First-principles data

CrBiS2Br2 (space group Pmm2)
functional: DFT-LDA
electronic DOS in a window of about ±0.2 eV centered on the Fermi energy: 0.265 states/eV per atom
spin polarization near the Fermi level: 99.92 %
largest local magnetic moment (spin contribution): 3.342 μB

Ca2RbAsSe (space group I-4m2), substitutional Br impurity at the Se site, 1-in-5 replacement
functional: revTPSS
calculated maximum bandgap in the neighbourhood of the Fermi energy: 0.340 eV
calculated HOMO-LUMO gap: 0.000 eV

GeHfN2O (space group Cm)
functional: GGA-PBE
ΔHf: -1.22 eV/atom

LiNbO2 (space group P63/mmc), (11-20) surface, 5.8 Å film
functional: GGA-PBE
ionization energy: 2.53 eV

Sr2NF (strontium nitride fluoride) (space group R-3m), (11-20) facet, 7.6 Å thick
functional: PBE0@PBE
electron affinity: 1.38 eV

NiCo2Si6 (space group P-3m1), substitutional As impurity at the Si site (next to 1 Co and 3 Ni), 1-in-24 replacement
functional: r2SCAN meta-GGA
electronic DOS in a window of about ±0.4 eV centered on the Fermi energy: 0.214 states/eV per atom

(110) half-Heusler BiNiY surface, 13.5 Å thick
functional: PW91
remark: doubtful: it includes the strain energy of another functional's geometry
specific surface energy: 1.09 J/m2

CuAgCs2O2 (space group C2/m)
functional: GGA-PBE
min. optical phonon freq. at Γ (imag. as negative): 20.83 cm^-1

MoTaS2Se2 (space group P3m1), neutral Se vacancy (next to 3 Ta), 24-atom cell, from the pure elements
functional: PBE+D3(BJ)
E_f: 2.53 eV

(10-10) layered hexagonal aluminium nitride surface, 14.3 Å thick
functional: GGA-PBE
electron affinity: 2.85 eV
experiment: AlN (P63mc): electron affinity 1.9 eV

Al5InAs6 (space group P1), neutral Li interstitial, periodic cell with 24 atoms
functional: r2SCAN meta-GGA
displacement d_max of the most displaced host atom: 0.099 Å

NbTi3Si4 (space group Pmmm), under -1.2% of biaxial strain in the (001) plane (on the ordered crystal's own axes)
functional: GGA-PBE
electronic DOS in a window of about ±0.4 eV centered on the Fermi energy: 0.583 states/eV per atom

Be2CsBO3F2 (space group R32), neutral B vacancy, periodic cell with 36 atoms
functional: GGA-PBE
net spin magnetization integrated over the cell: 3 μB
largest local magnetic moment (spin contribution): 0.708 μB

orthorhombic platinum monosilicide, substitutional As impurity at the Si site, 1-in-16 replacement
functional: GGA-PBEsol
electronic DOS in a window of about ±0.4 eV centered on the Fermi energy: 0.264 states/eV per atom

GeSi5N8 (space group I-4), Al substituting for Si (site 2 of 2), 1 in 20
functional: r2SCAN meta-GGA
net spin magnetization integrated over the cell: 1 μB
largest local magnetic moment (spin contribution): 0.055 μB

Li15Si4 (space group I-43d), neutral Si vacancy, 38-atom cell
functional: DFT-LDA
remark: doubtful
electronic DOS in a window of about ±0.4 eV centered on the Fermi energy: 0.193 states/eV per atom

CuNiSi (space group F-43m), neutral antisite Cu on the Ni sublattice, periodic cell with 24 atoms
functional: r2SCAN meta-GGA
electronic DOS in a window of about ±0.4 eV centered on the Fermi energy: 0.418 states/eV per atom

Ga2YInAl2N6 (space group Cm)
functional: optB88-vdW
cell volume per atom: 10.9 Å^3/atom

MoWSe4 (space group Pm), nanosheet, layer count 2
functional: PBE+D3(BJ)
remark: doubtful
electron affinity: 3.85 eV

(11-20) Zn2SSe surface (space group P3m1), 4.0 Å thick
functional: GGA-PBE
specific surface energy: 0.24 J/m2

FeCo2 (space group P-3m1), (0001) surface, 6.2 Å film
functional: DFT-LDA
net magnetic moment μ: 0.00 μB per atom

SiGe (space group P2_1), neutral H interstitial, periodic cell with 32 atoms
functional: HSE06 hybrid DFT
calculated maximum bandgap in the neighbourhood of the Fermi energy: 0.624 eV
calculated HOMO-LUMO gap: 0.000 eV
experiment: Si0.5Ge0.5 (alloy, amorphous): optical gap 1.45 eV (film, hydrogenated a-Si,Ge:H, about 50 at.% Ge, glow discharge, Tauc plot)

SnO (tin(II) oxide) (space group Pmn2_1), nanosheet, layer count 4
functional: HSE06+D3(BJ)-ATM
electron affinity: 3.13 eV
experiment: SnO (P4/nmm): electron affinity 3.8 eV (printed film about 4 nm thick, UPS)

Mo2Ta3Zr3Si4 (space group Amm2), substitutional Mn impurity at the Mo site (next to 1 Mo, 4 Si, 6 Ta and 4 Zr), 1-in-4 replacement
functional: PET-OMat-S (machine-learned potential)
substitutional energy: 0.80 eV

(001) SnHfSe4 surface (space group I4_1/a), 6.9 Å thick
functional: GGA-PBEsol
E_vac − EF: 5.86 eV

(100) Zn3CdMgSe5 surface (space group Imm2), 6.1 Å thick
functional: BLYP
remark: doubtful: it includes the strain energy of another functional's geometry
specific surface energy: 0.34 J/m2

WMo (space group C2/m), neutral W-on-Mo antisite (next to 4 Mo and 4 W), 24-atom cell
functional: r2SCAN meta-GGA
electronic DOS in a window of about ±0.4 eV centered on the Fermi energy: 0.510 states/eV per atom

Li2O (dilithium oxide) (space group Fm-3m), (111) facet, 8.0 Å thick
functional: HSE06@PBE
calculated min. direct gap: 4.298 eV

SnGaCu6 (space group P-6m2)
functional: r2SCAN meta-GGA
length of lattice vector a: 5.353 Å
unit cell dimension c: 4.231 Å
crystallographic density Dx: 9.012 g/cm³
mean nearest-neighbour distance: 2.580 Å
average distance from Cu to its 12 nearest neighbors: 2.644 Å

(100) Ni2GeSi surface (space group Pmn2_1), 8.5 Å thick
functional: SevenNet-0 (machine-learned potential)
specific surface energy: 1.27 J/m2

FeSb (iron monoantimonide) (space group P6_3/mmc), (11-20) facet, 8.0 Å thick
functional: GGA-PBEsol
E_vac − EF: 4.54 eV

(110) Sn2Ni3Sb2 surface (space group C2/m), 7.7 Å thick
functional: MACE-MPA-0 (machine-learned potential)
specific surface energy: 0.79 J/m2